{"formula": "H:Si(001)-2×1", "case": "cell's unreacted Si-H bonds (14, held in place) around the step H* + H* → H2(g) (with one atom from each of two neighbouring top atoms that aren't dimerised (SiH-H and GeH-H); each site atom also has an outer H), computational cell 2.4 nm² in area", "xc": "PBEsol Born charges", "remark": "not checked against measurements; the product may have lower forms; rough, from few k-points", "summed infrared intensity of their stretches (after the step, field normal to the surface) [km/mol]": 187}